{"formula": "Ba8AuIn2", "sg": "C2/m", "case": "(001) surface, 15.1 Å film", "xc": "GGA-PBEsol", "remark": "doubtful: the cells may differ in a second way, such as a distortion that only some of them made, so their differences needn't come from the stated change", "work function [eV]": 2.25}
{"formula": "DyAl3B4O12", "sg": "R32", "case": "neutral point defect Va_O (site 1 of 3), simulation box of 40 atoms", "xc": "TASK", "net μ_spin per cell [μ_B]": 10, "maximum site-projected spin moment [μ_B]": 4.744}
{"formula": "Sc6Ag5AuAl6", "sg": "P3", "xc": "GGA-PBEsol", "mean atomic volume [Å³ per atom]": 18.2}
{"formula": "ordered Mg0.5Zn0.5Rh", "sg": "P4/mmm", "xc": "r²SCAN", "a [Å]": 4.271, "c lattice constant [Å]": 3.049}
{"formula": "ThCrS3", "sg": "Pnma", "case": "(001) slab, 5.8 Å slab", "xc": "HSE", "remark": "not the ground state; doubtful", "E_vac − E_CBM [eV]": 4.02}
{"formula": "Sr4Sn2PO7", "sg": "Cmm2", "case": "distant dopant pair", "xc": "r²SCAN+D3(BJ)", "net μ_spin per cell [μ_B]": 2, "maximum site-projected spin moment [μ_B]": 0.478, "pair binding energy (negative = bound) [eV]": -1.002}
{"formula": "NdOBr", "sg": "P4/nmm", "xc": "r²SCAN", "maximum site-projected spin moment [μ_B]": 2.890}
{"formula": "ZrTiIr", "sg": "C2/m", "case": "point defect Hf_Zr, 1/12 substitution", "xc": "HSE12", "DOS near EF (about ±0.4 eV) [states/eV per atom]": 0.493}
{"formula": "Ru3PtAl4", "sg": "Pmmm", "case": "point defect Ge_Al (next to 6 Al, 2 Pt and 6 Ru), 1/16 substitution", "xc": "r²SCAN", "DOS near EF (about ±0.4 eV) [states/eV per atom]": 0.428}
{"formula": "Nb5GaSb2", "sg": "C2/c", "case": "neutral point defect Nb_Sb, vs. pure elements, 32 atoms/cell", "xc": "BEEF-vdW", "remark": "doubtful: it includes the strain energy of another functional's geometry", "defect formation energy [eV]": 1.33}
{"formula": "BaCdBiF", "case": "(100)-oriented slab, ca. 9 Å thick, in the ordered crystal's own setting", "xc": "AM05", "valence band maximum below the vacuum level [eV]": 2.56}
{"formula": "Au3Cu2", "sg": "I4/mmm", "xc": "MACE-MPA-0 (machine-learned potential)", "mean atomic volume [Å³ per atom]": 15.7}
{"formula": "IrBiS", "sg": "Pca21", "xc": "HSE", "computed lowest direct bandgap [eV]": 1.689, "harmonic mean of the directional hole effective masses [m_e]": 0.390}
{"formula": "TiPt2CuAl2", "sg": "P2/m", "case": "(110) slab, 7.5 Å slab", "xc": "r²SCAN", "average nearest-neighbor distance [Å]": 2.468, "extent of the slab's atomic coordinates along the surface normal [Å]": 5.822, "closest atom–atom distance [Å]": 2.438}
{"formula": "TiTaW2", "sg": "Imm2", "case": "(010) slab, 4.5 Å slab", "xc": "DFT-LDA", "DOS near EF (about ±0.2 eV) [states/eV per atom]": 1.284}
{"formula": "LiZr3", "sg": "I4/mmm", "case": "point defect Hf_Li, 1/8 substitution", "xc": "vdW-DF3-opt1", "DOS near EF (about ±0.4 eV) [states/eV per atom]": 1.106}
{"formula": "cubic perovskite SrFeO3", "sg": "Pm-3m", "case": "point defect Ge_Fe, 12.5% Ge substitution", "xc": "r²SCAN+rVV10", "DOS near EF (about ±0.4 eV) [states/eV per atom]": 0.134, "spin polarization P close to the Fermi level [%]": 35.55, "net μ_spin per cell [μ_B]": 27.67, "maximum site-projected spin moment [μ_B]": 3.480}
{"formula": "In3P2Sb", "sg": "P21", "case": "point defect Sn_Sb, 1/4 substitution", "xc": "r²SCAN", "computed E_gap (HOMO-LUMO) [eV]": 0.000}
{"formula": "MgGa", "sg": "P-6m2", "xc": "DFT-LDA", "DOS near EF (about ±0.4 eV) [states/eV per atom]": 0.343}
{"formula": "ScZr5Zn4", "sg": "P4/mmm", "case": "point defect Ga_Zn (site 1 of 2), 1/16 substitution", "xc": "r²SCAN+D3(BJ)", "DOS near EF (about ±0.4 eV) [states/eV per atom]": 0.716}
{"formula": "ordered Hg0.8Zn0.2S", "sg": "I-4m2", "case": "(100) slab, 4.1 Å slab", "xc": "HSE", "E_vac − E_CBM [eV]": 3.76}
{"formula": "Pd3S", "sg": "Cmcm", "xc": "HSE", "computed energy band gap [eV]": 0.00}
{"formula": "Pt5Se8Te2", "sg": "P-3m1", "xc": "r²SCAN+D3(BJ)+SOC", "DOS near EF (about ±0.4 eV) [states/eV per atom]": 0.285}
{"formula": "TeSe", "sg": "P212121", "xc": "HSE", "remark": "doubtful: it includes the strain energy of another functional's geometry", "formation energy from the elements [eV per atom]": 0.16}
{"formula": "V2Pd3Au3", "sg": "Fmmm", "xc": "HSE", "DOS near EF (about ±0.4 eV) [states/eV per atom]": 0.208, "spin polarization P close to the Fermi level [%]": 50.39, "maximum site-projected spin moment [μ_B]": 2.490}
{"formula": "HfTi2MoN4", "sg": "P-3m1", "xc": "r²SCAN", "a [Å]": 2.979, "c lattice constant [Å]": 10.84}
{"formula": "Si", "sg": "Ia-3", "case": "Pd substituting for Si, 1 in 64", "xc": "r²SCAN+rVV10", "substitution energy [eV]": 0.13}
{"formula": "Ta3B2", "sg": "P4/mbm", "case": "(101) surface, 8.7 Å film", "xc": "HSE", "work function [eV]": 3.88}
{"formula": "La2PtAl3", "sg": "R-3m", "case": "neutral point defect Va_Pt, vs. pure elements, 24 atoms/cell", "xc": "r²SCAN", "defect formation energy [eV]": 3.04}
{"formula": "Sc3Hf9Al22Ga2", "sg": "P1", "case": "distant dopant pair", "xc": "r²SCAN", "DOS near EF (about ±0.4 eV) [states/eV per atom]": 0.331}
{"formula": "Pb5SSe3Te", "sg": "I4mm", "case": "(100) slab, 4.3 Å slab", "xc": "BLYP", "valence band maximum below the vacuum level [eV]": 4.55}
{"formula": "RbTaP2O8", "sg": "C2/m", "case": "point defect N_O (site 2 of 3), 1/24 substitution", "xc": "HSE", "computed maximum bandgap in the neighbourhood of the Fermi energy [eV]": 2.676, "computed E_gap (HOMO-LUMO) [eV]": 2.676, "net μ_spin per cell [μ_B]": 1, "maximum site-projected spin moment [μ_B]": 0.547}